Calculated properties

Task: estimate the r2SCAN+rVV10 result for CsNaSeCl6 (space group #149).
Answer: splitting of the top two valence bands 0.22 eV

Task: estimate the r2SCAN+rVV10 result for FrScPo2 (space group P63/mmc).
Answer: splitting of the top two valence bands 0.00 eV

Task: estimate the r2SCAN+rVV10 result for Na2InSbSe4 (space group #10).
Answer: splitting of the top two valence bands 1.06 eV

Q: What does r²SCAN give for Na2Hg(CO3)2 (space group #148)?
A: The splitting of the top two valence bands is 0.08 eV.

Q: What does r²SCAN give for RbYBe2F8 (space group #12)?
A: The splitting of the top two valence bands is 0.00 eV.

Task: estimate the r²SCAN result for Sr2SiS4 (space group #11).
Answer: splitting of the top two valence bands 0.09 eV

Q: What does r2SCAN+rVV10 give for Tl3Cd2I7 (space group #55)?
A: The splitting of the top two valence bands is 0.00 eV.

Q: What does r2SCAN+rVV10 give for C6H16I2N2Pd (space group #15)?
A: The splitting of the top two valence bands is 0.01 eV.

Q: What does r2SCAN+rVV10 give for AsS2 (space group #2)?
A: The splitting of the top two valence bands is 0.25 eV.

Task: estimate the r2SCAN+rVV10 result for C12H16N2O3 (space group P-1).
Answer: splitting of the top two valence bands 0.03 eV

Task: estimate the r2SCAN+rVV10 result for LiBaSbCl6 (space group #149).
Answer: splitting of the top two valence bands 1.21 eV

Q: What does r²SCAN give for CaYAgS3 (space group #63)?
A: The splitting of the top two valence bands is 0.06 eV.